First-principles data

r²SCAN with HSE06 band edges run on Zn2Si2AsP3 (space group C2), chromium substituting for zinc finished: (+/0) CTL above the VBM = 0.54 eV, (+/0) CTL below the CBM = 1.36 eV, (0/-) CTL above the VBM = 1.39 eV, (0/-) CTL below the CBM = 0.51 eV
RPA+ on HSE06's orbitals run on SiC, diffusion of interstitial gold, 4H, q=-1 (remark: this method missed its lab check) finished: migration barrier in the (0 0 1) plane = 1.59 eV
r²SCAN run on YCoGa (space group Pnma), (001) slab, top layer Y, then Ga finished: tensile surface stress τ averaged over in-plane directions = 1.5 N/m
r²SCAN run on Li3PO4 (space group Pnma), (310) surface, ending in 2 Li (out of Li6P2O4) over O, O, Li4P2O4 (out of Li6P2O4) and O finished: γ_surf = 0.6 J/m²
r²SCAN run on HfZr3Ga2 (space group Fmm2), (111) surface, ending in Hf over Ga finished: work function φ = 3.7 eV
r²SCAN run on Ti5NiSb3 (space group P6_3/mcm), Al in dilute solid solution (remark: it replaces Ni) finished: dissolution energy at saturation = -0.01 eV, volume change = 4.3 Å³ per solute atom
r²SCAN with HSE06 band edges run on γ-Si3N4 (space group Fd-3m), Si vacancy, site 16d at 0.5 0.5 0.5, in the growth that favours it most finished: defect formation energy ΔHD,q (q = -3, EF = EV) = 14.88 eV, defect formation energy ΔHD,q (q = -4, EF = EV) = 17.82 eV
r²SCAN+U run on GaCr(BO3)2 (space group R-3), (01-12) slab, top layer a half layer of B2O2, then 2 O finished: sphere-integrated magnetic moment of the topmost chromium atoms = 2.38 Bohr magnetons
r²SCAN run on CaF2 (space group Fm-3m), La on Ca's site next to interstitial H (remark: La_Ca–H_i(+2) is lower with its parts further apart) finished: metastable (2+/+) CTL above the VBM = 3.75 eV
r²SCAN run on orthorhombic Ru2Si3, (100) slab, top layer Si, then Si and Ru, from the bulk band edges finished: ionization energy = 5.1 eV
r²SCAN with HSE06 band edges run on natrotantite (Na2Ta4O11), sodium antisite on the tantalum site, site 6b at 0 0 0 (remark: further charges may be stable) finished: number of singly occupied orbitals in the 0 charge state = 0.00, number of singly occupied orbitals in the -1 charge state = 1, number of singly occupied orbitals in the -4 charge state = 0.00
r²SCAN+rVV10 with HSE06 band edges run on ZnMoTeO6 (space group P21212), Mo on Te's site (remark: further charges may be stable) finished: ZPL (h⁺ capture at q = +1) = 2.10 eV, relaxation energy E_rel (hole capture, initial charge +1) = 0.88 eV, average phonon energy for hole capture in charge state +1 = 74 meV, lower bound on the HR factor for hole capture at charge +1 = 12.0, classical barrier for nonradiative hole capture in charge state +1 = 0.42 eV, PL peak position for radiative hole capture by the +1 charge state = 1.22 eV
r²SCAN+rVV10 with HSE06 band edges run on MgCdGe2As4 (space group I-4), lithium substituting for magnesium finished: (0/-) CTL above the VBM = 0.02 eV, (0/-) CTL below the CBM = 1.09 eV
r²SCAN run on CsCN7 (space group P212121), (110) surface, ending in N over N (out of CsN), 2 N (out of CN4), 2 N (out of 3 N), C, CsN, N (out of 3 N), CN2 (out of CN4), Cs (out of CsN), N and N finished: displacement of surface nitrogen atoms away from the middle of the slab = -0.14 Å
r²SCAN run on β-Ga2O3 (space group C2/m), Be on Ga's site next to Zr on Ga's site finished: binding energy of the complex for (Be_{Ga}–Zr_{Ga})^+ from Be_{Ga}^0 + Zr_{Ga}^+ (positive if bound) = 0.24 eV, binding energy of the complex for (Be_{Ga}–Zr_{Ga})^0 from Be_{Ga}^- + Zr_{Ga}^+ (positive if bound) = 0.65 eV
HSE run on c-Si, defect pair of nickel at an interstitial site and a substitutional zinc atom (remark: shallow levels aren't counted) finished: most positive stable charge state = 0 e, lowest stable charge state = -1 e